DFT results

WAlO₄ in Cmmm, no. 65, -1.5% axial strain in the [010] direction / HSE06 hybrid DFT / calculated band gap 0.0 eV
Mn3Ir in P63/mmc / MS-PBEl / calculated band gap 0.0 eV; vs lab value: Mn3Ir (L12 (AuCu3 type), Pm-3m): band gap = 0 eV (metallic, no gap)